First-principles data

[PET-OMAD-S (machine-learned potential)] V2AlC MAX phase [P63/mmc], -1% biaxial strain in the (10-10) plane: cell volume per atom = 12 Å³/atom
[GGA-PBEsol] AlIn2P2As [P3m1, no. 156]: lowest zone-centre optic mode frequency (negative when imaginary) = 48.63 1/cm